DFT results

Within r2SCAN+rVV10 with HSE06 band edges, an orthorhombic InS (010)/cubic Ge (111) heterostructure is found to have a valence offset (film less substrate) of -0.684 eV and a conduction offset (film less substrate) of 0.533 eV.
a tetragonal Sr3Ti2O7 (001)/orthorhombic Sb2Se3 (100) heterostructure was studied in r2SCAN+rVV10 with HSE06 band edges, where its valence offset (film less substrate) equals 0.101 eV and its conduction offset (film less substrate) equals 2.21 eV.
a cubic BaTe (100)/cubic LiAlSi (110) heterostructure, lattice match 2 was studied in r2SCAN+rVV10 with HSE06 band edges, where its valence offset (film less substrate) equals -1.21 eV and its conduction offset (film less substrate) equals 0.373 eV.
Within r2SCAN+rVV10 with HSE06 band edges, P-3m1 Sm2O2S(0001) on Cmcm Ta3N5(001) (remark: 4f levels left out) is found to have a valence offset (film less substrate) of -0.615 eV and a conduction offset (film less substrate) of 1.08 eV.